{"compound": "Bi2Pd3S2", "space_group": "I213, No. 199", "system": "structure optimized with r2SCAN", "method": "r²SCAN", "v_F (Fermi-surface average) [×10⁵ m/s]": 6.77}
{"compound": "NiLuSi2", "space_group": "Cmcm, No. 63", "system": "r2SCAN-optimized geometry with lattice parameters a < c < b", "method": "HSE06", "v_F (Fermi-surface average) [×10⁵ m/s]": 8.36}
{"compound": "ThSi2-type YSi2", "space_group": "I41/amd", "system": "r2SCAN structure", "method": "GGA-PBEsol", "v_F (Fermi-surface average) [×10⁵ m/s]": 7.62}
{"compound": "Sn2Na5", "space_group": "R-3m, No. 166", "system": "structure optimized with r2SCAN", "method": "r²SCAN+SOC", "v_F (Fermi-surface average) [×10⁵ m/s]": 5.74}
{"compound": "silver(II) oxide (AgO)", "space_group": "P42/mmc, No. 131", "system": "structure optimized with r2SCAN", "method": "HSE06", "v_F (Fermi-surface average) [×10⁵ m/s]": 5.18}
{"compound": "Al12W", "space_group": "Im-3, No. 204", "system": "structure optimized with r2SCAN", "method": "r²SCAN+SOC", "v_F (Fermi-surface average) [×10⁵ m/s]": 6.10}
{"compound": "Au2CaGe2", "space_group": "I4/mmm, No. 139", "system": "structure optimized with r2SCAN", "method": "r²SCAN", "v_F (Fermi-surface average) [×10⁵ m/s]": 10.0}
{"compound": "Hf4CuP", "space_group": "P4/mcc", "system": "r2SCAN structure", "method": "r²SCAN+SOC", "v_F (Fermi-surface average) [×10⁵ m/s]": 3.06}
{"compound": "CuAgO2", "space_group": "C2/m, No. 12", "system": "r2SCAN-relaxed structure, b < c < a", "method": "GGA-PBEsol", "remark": "it has a gap, or nearly one, in some functional, so may be no metal; the lattice has imaginary phonons at 295 K in one or more functionals", "v_F (Fermi-surface average) [×10⁵ m/s]": 2.20}
{"compound": "CsCl-type OsTi", "system": "structure optimized with r2SCAN", "method": "r²SCAN", "v_F (Fermi-surface average) [×10⁵ m/s]": 7.88}
{"compound": "ditantalum boride (Ta2B)", "space_group": "I4/mcm, No. 140", "system": "structure optimized with r2SCAN", "method": "LAK", "remark": "the lattice has imaginary phonons at 295 K in one or more functionals", "v_F (Fermi-surface average) [×10⁵ m/s]": 5.49}
{"compound": "Heusler GaVNi2", "system": "structure optimized with r2SCAN", "method": "HSE06", "remark": "the lattice has imaginary phonons at 295 K in one or more functionals", "v_F (Fermi-surface average) [×10⁵ m/s]": 4.67}
{"compound": "AlBaGe", "space_group": "P-6m2, No. 187", "system": "structure optimized with r2SCAN", "method": "r²SCAN", "remark": "the lattice has imaginary phonons at 295 K in one or more functionals", "v_F (Fermi-surface average) [×10⁵ m/s]": 5.34}
{"compound": "tetrapalladium sulfide (Pd4S)", "space_group": "P-421c, No. 114", "system": "structure optimized with r2SCAN", "method": "GGA-PBEsol", "v_F (Fermi-surface average) [×10⁵ m/s]": 2.86}
{"compound": "6R-CaSi2", "space_group": "R-3m", "system": "r2SCAN structure", "method": "LAK", "v_F (Fermi-surface average) [×10⁵ m/s]": 6.19}
{"compound": "SnGaCa", "space_group": "P63/mmc, No. 194", "system": "structure optimized with r2SCAN", "method": "LAK", "v_F (Fermi-surface average) [×10⁵ m/s]": 5.43}